DFT results

Q: What does LDA give for the (100) surface of Bi2Se3 (Pnma) (5.8 Å film)?
A: The ionization potential is 5.58 eV.

Task: estimate the LDA result for a (110)-cut slab of In (slab thickness of about 13 Å).
Answer: density of states within about 0.2 eV of the Fermi level 0.575 states/eV per atom

Q: What does GGA-PBEsol give for the neutral point defect Ta_W in Si4 Ta1 W1 (Cmmm, No. 65) (pure-element reservoirs, 36-atom supercell)?
A: The formation energy is -0.23 eV.

Q: What does GGA-PBE give for the (112̄0) surface plane of Al2 C3 Ga2 (R3̄m, No. 166) (6.7 Å slab)?
A: The mean distance to the nearest neighbour is 1.974 Å, the distance between the film's outermost nuclei is 5.219 Å and the shortest distance between two atoms is 1.954 Å.

Task: estimate the BLYP result for the (001) surface plane of Ge1 Si2 (C2/c, No. 15) (hydrogen-terminated film, 16.2 Å thick) (remark: doubtful: it includes the strain energy of another functional's geometry).
Answer: surface energy relative to the bulk and H2 molecules 0.054 J/m²

Task: estimate the GGA-PBEsol result for the (11-20) surface of AgCrS2 (R3m) (6.9 Å film).
Answer: electron affinity 4.72 eV

Task: estimate the LDA result for Mo substituting for Ta in WC-type TaC (P-6m2) (1 in 18).
Answer: lattice constant a 2.996 Å, lattice constant c 2.840 Å, mean distance from the doped site to its 6 nearest neighbours 2.215 Å and change in volume per atom -0.530 %

When Ag (Fm-3m) is measured, the bulk modulus is 100.7 GPa (300 K).
Task: estimate the EAM (force field) result for fcc Ag.
Answer: bulk modulus 104 GPa

Task: estimate the GGA-PBE result for the (112̄0) surface plane of Cd2 Se1 Te2 Zn1 (P3m1, No. 156) (8.8 Å slab).
Answer: ionization potential 5.33 eV

Task: estimate the GGA-PBEsol result for the (111) surface plane of Ru3 Ta1 (Pm3̄m, No. 221) (8.9 Å slab).
Answer: work function 4.84 eV

Task: estimate the GGA-PBEsol result for the neutral point defect V_In in Cd1 In4 O8 Zn1 (F4̄3m, No. 216) (cell size N_atoms = 28).
Answer: net spin moment of the cell 3 μB and largest spin moment on one atom 0.438 μB

Q: What does WC give for the point defect As_Se in S5 Sb4 Se1 (P2₁/m, No. 11) (1 out of 4)?
A: The computed widest gap near the Fermi level is 0.812 eV and the computed gap between filled and empty levels is 0.000 eV.